| formula | system | theory | remark | result |
|---|---|---|---|---|
| gas-phase Hf(N(CH<sub>3</sub>)<sub>2</sub>)4 + CH<sub>3</sub>OH → Hf(N(CH<sub>3</sub>)<sub>2</sub>)3(CH<sub>3</sub>O) + HN(CH<sub>3</sub>)<sub>2</sub> | - | PBE0-D3(BJ)//ωB97X-D3(BJ) | the same calculation in ωB97M-V missed its lab check on transition metals' reaction enthalpies | Δ<sub>r</sub>H(298 K) -67.7 kJ mol⁻¹ |
| gas-phase formation of Sn(NH<sub>2</sub>)<sub>4</sub> and CH<sub>4</sub> from Sn(CH<sub>3</sub>)(NH<sub>2</sub>)<sub>3</sub> and NH<sub>3</sub> by protonolysis | - | ωB97M-V//ωB97X-D3(BJ) | - | Δ<sub>r</sub>H(298 K) -23.7 kJ mol⁻¹; reaction Gibbs energy Δ<sub>r</sub>G at 100 °C and 1 bar -13.9 kJ mol⁻¹; reaction Gibbs energy Δ<sub>r</sub>G at 200 °C and 1 bar -11.7 kJ mol⁻¹; reaction Gibbs energy Δ<sub>r</sub>G at 300 °C and 1 bar -9.6 kJ mol⁻¹; reaction Gibbs energy Δ<sub>r</sub>G at 400 °C and 1 bar -7.6 kJ mol⁻¹ |
| the gas-phase ligand exchange Ir(CH2CHCH2)(CO)3 + Zn(C2H5)2 → Ir(C2H5)(CO)3 + Zn(CH2CHCH2)(C2H5) | - | ωB97M-V//ωB97X-D3(BJ) | not checked against measurements | Δ<sub>r</sub>H(298 K) 53.0 kJ mol⁻¹; reaction Gibbs energy Δ<sub>r</sub>G at 100 °C and 1 bar 39.4 kJ mol⁻¹; reaction Gibbs energy Δ<sub>r</sub>G at 200 °C and 1 bar 36.2 kJ mol⁻¹; reaction Gibbs energy Δ<sub>r</sub>G at 300 °C and 1 bar 33.1 kJ mol⁻¹; reaction Gibbs energy Δ<sub>r</sub>G at 400 °C and 1 bar 30.2 kJ mol⁻¹ |
| gas-phase protolysis Pt(CH3)(NH2)(cod) + NH3 → Pt(NH2)2(cod) + CH4 | cod: 1,5-cyclooctadiene | ωB97M-V//ωB97X-D3(BJ) | this method missed its lab check on transition metals' reaction enthalpies | Δ<sub>r</sub>H(298 K) 1.0 kJ mol⁻¹; reaction Gibbs energy Δ<sub>r</sub>G at 100 °C and 1 bar 8.8 kJ mol⁻¹; reaction Gibbs energy Δ<sub>r</sub>G at 200 °C and 1 bar 10.8 kJ mol⁻¹; reaction Gibbs energy Δ<sub>r</sub>G at 300 °C and 1 bar 12.7 kJ mol⁻¹; reaction Gibbs energy Δ<sub>r</sub>G at 400 °C and 1 bar 14.6 kJ mol⁻¹ |
| gas-phase oxidative addition MoCp(CO)(NO) + HBr → MoHCpBr(CO)(NO) | - | PW6B95-D3(BJ)//ωB97X-D3(BJ) (ωB97X-V for some structures) | the same calculation in ωB97M-V missed its lab check on transition metals' reaction enthalpies; the path may end in a higher isomer of the product | Δ<sub>r</sub>H(298 K) -176.6 kJ mol⁻¹ |
| reaction of IrCl(CO)<sub>3</sub> with SiH<sub>2</sub>Cl<sub>2</sub> to form Ir(SiHCl<sub>2</sub>)(CO)<sub>3</sub> and HCl in the gas phase | - | r²SCAN-D4//ωB97X-D3(BJ) | not checked against measurements | Δ<sub>r</sub>H(298 K) 24.5 kJ mol⁻¹ |
| gas-phase ligand-exchange reaction WH<sub>3</sub>(O)F + SiH<sub>4</sub> → WH<sub>4</sub>(O) + SiH<sub>3</sub>F | - | ωB97M-V//ωB97X-D3(BJ) | not checked against measurements | Δ<sub>r</sub>H(298 K) 72.9 kJ mol⁻¹; reaction Gibbs energy Δ<sub>r</sub>G at 100 °C and 1 bar 66.3 kJ mol⁻¹; reaction Gibbs energy Δ<sub>r</sub>G at 200 °C and 1 bar 64.6 kJ mol⁻¹; reaction Gibbs energy Δ<sub>r</sub>G at 300 °C and 1 bar 62.9 kJ mol⁻¹; reaction Gibbs energy Δ<sub>r</sub>G at 400 °C and 1 bar 61.2 kJ mol⁻¹ |
| bimolecular gas-phase insertion step SiCl<sub>2</sub> + VOCl<sub>3</sub> → VO(SiCl<sub>3</sub>)Cl<sub>2</sub> | - | CCSD(T)//ωB97X-D3(BJ) | the same calculation in ωB97M-V missed its lab check on transition metals' reaction enthalpies; a species has a lower, rearranged form | Δ<sub>r</sub>H(298 K) -130.8 kJ mol⁻¹ |
| the gas-phase insertion InF3 + SiHCl → In(SiHClF)F2 | - | CCSD(T)//ωB97X-D3(BJ) | - | Δ<sub>r</sub>H(298 K) -321.2 kJ mol⁻¹ |
| bimolecular gas-phase insertion step SiHCl + SnCl<sub>2</sub> → Sn(SiHCl<sub>2</sub>)Cl | - | CCSD(T)//ωB97X-D3(BJ) | - | Δ<sub>r</sub>H(298 K) -149.1 kJ mol⁻¹ |
| the gas-phase protolysis Zr(OH)3Cl + H2O → Zr(OH)4 + HCl | - | r²SCAN-D4//ωB97X-D3(BJ) | the same calculation in ωB97M-V missed its lab check on transition metals' reaction enthalpies | Δ<sub>r</sub>H(298 K) 43.0 kJ mol⁻¹ |
| gas-phase ligand-exchange reaction PtH<sub>3</sub>F<sub>3</sub> + AlH<sub>3</sub> → PtH<sub>4</sub>F<sub>2</sub> + AlH<sub>2</sub>F | - | ωB97M-V//ωB97X-D3(BJ) | not checked against measurements; a species has a lower, rearranged form; strong spin-orbit coupling is left out; a species is a high-lying triplet, not what would really form | Δ<sub>r</sub>H(298 K) -289.2 kJ mol⁻¹; reaction Gibbs energy Δ<sub>r</sub>G at 100 °C and 1 bar -295.8 kJ mol⁻¹; reaction Gibbs energy Δ<sub>r</sub>G at 200 °C and 1 bar -297.6 kJ mol⁻¹; reaction Gibbs energy Δ<sub>r</sub>G at 300 °C and 1 bar -299.4 kJ mol⁻¹; reaction Gibbs energy Δ<sub>r</sub>G at 400 °C and 1 bar -301.2 kJ mol⁻¹ |